Simulation summary

According to r²SCAN+rVV10, TiO$_2$ in the anatase structure with 1 Ti vacancy accompanying 4 Ti-site Ta per 12 formula units (lowest arrangement found, stress-free, space group P1) (remark: not checked against measurements) has a fraction of O character at the top of the valence band of 0.96, a proportion of the conduction band edge derived from titanium states of 0.79, a proportion of the conduction band edge derived from tantalum states of 0.16 and a proportion of the conduction band edge derived from oxygen states of 0.06.
At the r²SCAN+rVV10 level, SrTiO$_3$ (perovskite, 8 f.u. cell, 1 Zn in place of Ti, 2 La in place of Sr) (lowest arrangement found, stress-free, space group P1) (remark: not checked against measurements) shows a fraction of O character at the top of the valence band of 0.71, a fraction of Zn character at the top of the valence band of 0.24, a fraction of Ti character at the top of the valence band of 0.05, a proportion of the conduction band edge derived from titanium states of 0.92 and a proportion of the conduction band edge derived from oxygen states of 0.05.
At the r²SCAN+rVV10 level, perovskite SrSnO3 ((001) film at +3% biaxial strain, space group Pnma) (remark: not checked against measurements) shows a fraction of O character at the top of the valence band of 0.95, a proportion of the conduction band edge derived from oxygen states of 0.51 and a proportion of the conduction band edge derived from tin states of 0.45.
According to r²SCAN+rVV10, SrTiO$_3$ in its perovskite form ((111) film clamped to the lattice of SrMoO3, space group Cc) (remark: not checked against measurements; functionals give different space groups) has a fraction of O character at the top of the valence band of 0.98, a proportion of the conduction band edge derived from titanium states of 0.90 and a proportion of the conduction band edge derived from oxygen states of 0.06.
According to r²SCAN+rVV10, perovskite SrZrO3 ((110) film at -2% biaxial strain, space group Pnma) (remark: not checked against measurements) has a fraction of O character at the top of the valence band of 0.94, a proportion of the conduction band edge derived from zirconium states of 0.86, a proportion of the conduction band edge derived from strontium states of 0.09 and a proportion of the conduction band edge derived from oxygen states of 0.05.
According to r²SCAN+rVV10, Ruddlesden-Popper-type Ba$_2$ZrO$_4$ ((001) film at +2% biaxial strain, space group P42/ncm) (remark: not checked against measurements) has a fraction of O character at the top of the valence band of 0.93, a fraction of Ba character at the top of the valence band of 0.06, a proportion of the conduction band edge derived from zirconium states of 0.90 and a proportion of the conduction band edge derived from barium states of 0.07.
According to r²SCAN+rVV10, anatase TiO2 with 1 Mg for Ti and 1 O vacancy in 8 formula units (lowest arrangement found, stress-free, space group Cm) (remark: not checked against measurements; the anatase cell is probably only metastable) has a fraction of O character at the top of the valence band of 0.95, a fraction of Ti character at the top of the valence band of 0.05 and a proportion of the conduction band edge derived from titanium states of 0.96.
At the r²SCAN+rVV10 level, rutile TiO$_2$ with 2 Ti replaced by Dy and 1 oxygen vacancy in a supercell of 12 formula units (lowest arrangement found, stress-free, space group P1) (remark: not checked against measurements; the rutile cell is partly reconstructed; the rutile cell can't hold a distortion that may lower it; 4f levels left out) shows a fraction of O character at the top of the valence band of 0.98, a proportion of the conduction band edge derived from titanium states of 0.89 and a proportion of the conduction band edge derived from oxygen states of 0.09.